DFT results

| crystal | space group | system | functional | remark | result |
|---|---|---|---|---|---|
| HInO2 | Pmn21 | -3.6% (001) biaxial strain | DFT (PBE) | doubtful | hole effective mass mh* harmonically averaged over directions 1.519 m_e |
| KNaI2 | R-3m | - | DFT (PBE) | - | hole effective mass mh* harmonically averaged over directions 0.923 m_e |
| Sc2CS | P3m1 | - | DFT (PBE) | doubtful | hole effective mass mh* harmonically averaged over directions 1.491 m_e |
| K3NaTe2O6 | P-3 | - | DFT (PBE) | - | hole effective mass mh* harmonically averaged over directions 2.048 m_e |
| Al3GaP4 | P-43m | +0.8% biaxial strain in the (111) plane | DFT (PBE) | - | hole effective mass mh* harmonically averaged over directions 0.311 m_e; total energy per atom referenced to zero strain 1.423 meV atom⁻¹; direction-averaged in-plane stress σip (positive for tension) 1.451 GPa |
| Y2InGaO6 | P-6m2 | +2% axial strain in the [1-100] direction | DFT (r2SCAN) | - | hole effective mass mh* harmonically averaged over directions 1.202 m_e; total energy per atom referenced to zero strain 2.465 meV atom⁻¹; uniaxial stress σ (positive in tension) 3.163 GPa |
| zinc silicon nitride (ZnSiN2) | P21/c | -0.5% (001) biaxial strain | DFT (PBE) | doubtful | hole effective mass mh* harmonically averaged over directions 1.161 m_e |
| PbSc4Te7 | P-3m1 | - | DFT-LDA | - | hole effective mass mh* harmonically averaged over directions 0.457 m_e |
| MoW3S6Se2 | Cm | +0.8% axial strain in the [001] direction | rev-vdW-DF2 | - | hole effective mass mh* harmonically averaged over directions 0.682 m_e |
| β-silicon nitride | - | +3.6% axial strain in the [1-100] direction | DFT (r2SCAN) | - | hole effective mass mh* harmonically averaged over directions 1.071 m_e; total energy per atom referenced to zero strain 14.50 meV atom⁻¹; uniaxial stress σ (positive in tension) 12.75 GPa |
| Li2GaAlO4 | C2/m | biaxially strained by +3% in the (010) plane, cell otherwise fixed | DFT (PBEsol) | - | hole effective mass mh* harmonically averaged over directions 1.148 m_e; total energy per atom referenced to zero strain 14.01 meV atom⁻¹; direction-averaged in-plane stress σip (positive for tension) 8.768 GPa |
| PbZn5S6 | P3m1 | - | LDA (VWN) | - | hole effective mass mh* harmonically averaged over directions 0.525 m_e |
| Ba2ZrSnO6 | P4/mmm | -0.5% axial strain in the [100] direction | DFT (r2SCAN) | doubtful | hole effective mass mh* harmonically averaged over directions 1.413 m_e |
| YAlTaNbO8 | P2 | -1% axial strain in the [010] direction | DFT (PBE) | - | hole effective mass mh* harmonically averaged over directions 1.944 m_e; total energy per atom referenced to zero strain 0.620 meV atom⁻¹; uniaxial stress σ (positive in tension) -1.415 GPa |
| LaPb2TaO6 | R3 | R3 chemical order, 59% hetero-pairs | DFT (PBEsol) | - | hole effective mass mh* harmonically averaged over directions 1.513 m_e; E_rel (reference: R-3 ordering, 73% unlike pairs) 17.29 meV atom⁻¹ |
| cristobalite-like boron phosphate | - | -0.5% axial strain in the [100] direction | PBE+D3(BJ) | doubtful | hole effective mass mh* harmonically averaged over directions 3.883 m_e |